Computed values

With r2SCAN+rVV10, we obtain for a Hf atom (in a molecule with no bond to the surface; bonded to 4 I) of intact adsorbed HfI4 on Ru(0001) with one fcc-bound H atom per top-layer Ru atom (adsorbed at an areal density of 0.99/nm²) a distance from Hf to its nearest bonded I neighbour of 2.66 Å, a longest Hf-I bond distance of 2.67 Å and a height h above the top non-H atom of the adsorbate-free slab of 4.9 Å.